Simulation summary

Within HSE06 on r²SCAN geometries, an H atom (of a hydroxyl; nearest O at 0.979 and 1.76 Å; its O has Zn at 2.05 Å (which has 5 O), In at 2.21 Å (5 O), In at 2.50 Å (7 O)) at interstitial H (charge -1; as a hydroxyl; nearest metals Zn at 2.6 Å, In at 2.9 Å, In at 2.9 Å, Ga at 3.0 Å and In at 3.1 Å) in amorphous phase of In-Ga-Zn-O with 3:1:1 cation stoichiometry (remark: such values missed their lab check, which had only other elements; a learned potential made the glass; it may ionize in a larger cell; metals trap two of the electrons, and in HSE06 such forms are almost never as stable as charge +1) is found to have a ²H quadrupole coupling constant C_Q of 0.249 MHz and an electric-field-gradient (EFG) asymmetry η of 0.02.
Within DFT-r2SCAN, an H atom (of a hydroxyl; nearest O at 0.989 and 1.70 Å; its O has Ga at 1.96 Å (which has 5 O), Ga at 2.09 Å (5 O), In at 2.19 Å (6 O)) at interstitial H (charge +1; as a hydroxyl; nearest metals Ga at 2.6 Å, Ga at 2.6 Å, In at 2.7 Å, Zn at 2.8 Å and Ga at 2.8 Å) in amorphous phase of In-Ga-Zn-O with 2:3:1 cation stoichiometry (remark: such values missed their lab check, which had only other elements; a learned potential made the glass; includes a lasting rearrangement of the glass) is found to have a ²H quadrupole coupling constant C_Q of 0.217 MHz and an electric-field-gradient (EFG) asymmetry η of 0.03.
An H atom (neighbours Zn at 1.75 Å (which has 3 O), In at 1.87 Å (3 O); nearest O at 2.41 and 2.55 Å) at an O vacancy holding two H (charge 0; as two H on metals; the missing O was bonded to 3 In and 1 Zn; nearest metals In at 1.7 Å, Zn at 2.3 Å, In at 2.4 Å, In at 2.7 Å and In at 3.6 Å) in a-In-Zn-O (cation ratio In:Zn = 1:3) was studied in DFT-r2SCAN (remark: such values missed their lab check, which had only other elements; a learned potential made the glass), where its ²H quadrupole coupling constant C_Q equals 0.058 MHz and its electric-field-gradient (EFG) asymmetry η equals 0.30.
An H atom (neighbours Ga at 1.55 Å (which has 3 O); nearest O at 2.43 and 2.52 Å) at an O vacancy holding one H (charge -1; as H on metal; the missing O was bonded to 2 In and 1 Ga; nearest metals In at 1.9 Å, In at 1.9 Å, Ga at 1.9 Å, In at 3.3 Å and Ga at 3.5 Å) in amorphous In-Ga oxide (In:Ga = 1:2) was studied in HSE06 on r²SCAN geometries (remark: such values missed their lab check, which had only other elements; a learned potential made the glass; metals trap two of the electrons, and in HSE06 such forms are almost never as stable as charge +1), where its ²H quadrupole coupling constant C_Q equals 0.078 MHz and its electric-field-gradient (EFG) asymmetry η equals 0.04.
An H atom (neighbours Ga at 1.64 Å (which has 4 O), Zn at 1.82 Å (3 O); nearest O at 2.73 and 2.80 Å) at an O vacancy holding two H (charge 0; as two H on metals; the missing O was bonded to 1 In, 1 Ga and 1 Zn; nearest metals Ga at 1.7 Å, Zn at 2.0 Å, In at 2.6 Å, Zn at 3.0 Å and In at 3.6 Å) in low-density amorphous InGaZnO4 (5.24 g/cm³) was studied in HSE06 on r²SCAN geometries (remark: such values missed their lab check, which had only other elements; a learned potential made the glass; includes a lasting rearrangement of the glass), where its ²H quadrupole coupling constant C_Q equals 0.072 MHz and its electric-field-gradient (EFG) asymmetry η equals 0.25.
Within HSE06 on r²SCAN geometries, an H atom (neighbours Zn at 1.67 Å (which has 3 O), Zn at 1.73 Å (2 O), Zn at 1.93 Å (3 O); nearest O at 2.52 and 2.67 Å) at interstitial H (charge -1; as H on metal; nearest metals Zn at 1.7 Å, Zn at 1.7 Å, Zn at 1.9 Å, Zn at 3.1 Å and Zn at 3.2 Å) in a-In-Zn-O (cation ratio In:Zn = 1:5) (remark: such values missed their lab check, which had only other elements; a learned potential made the glass; usually not the lowest form at this charge) is found to have a ²H quadrupole coupling constant C_Q of -0.050 MHz and an electric-field-gradient (EFG) asymmetry η of 0.34.
Within DFT-r2SCAN, an H atom (of a hydroxyl; nearest O at 0.973 and 2.08 Å; its O has Ga at 1.83 Å (which has 4 O), Ga at 2.06 Å (5 O)) at interstitial H (charge +1; as a hydroxyl; nearest metals Ga at 2.4 Å, Zn at 2.6 Å, Ga at 2.6 Å, Zn at 3.1 Å and Ga at 3.1 Å) in a-Ga-Zn-O (cation ratio Ga:Zn = 5:1) (remark: such values missed their lab check, which had only other elements; a learned potential made the glass; includes a lasting rearrangement of the glass) is found to have a ²H quadrupole coupling constant C_Q of 0.271 MHz and an electric-field-gradient (EFG) asymmetry η of 0.10.
An H atom (neighbours Zn at 1.63 Å (which has 3 O), Ga at 1.76 Å (4 O); nearest O at 2.32 and 2.57 Å) at an O vacancy holding two H (charge +2; as one H on metal and a hydroxyl; the missing O was bonded to 2 Ga and 2 Zn; nearest metals Ga at 1.9 Å, Zn at 1.9 Å, Ga at 2.4 Å, Zn at 2.5 Å and Zn at 3.3 Å) in amorphous Ga-Zn oxide (Ga:Zn = 2:1) was studied in HSE06 on r²SCAN geometries (remark: such values missed their lab check, which had only other elements; a learned potential made the glass), where its ²H quadrupole coupling constant C_Q equals 0.078 MHz and its electric-field-gradient (EFG) asymmetry η equals 0.24.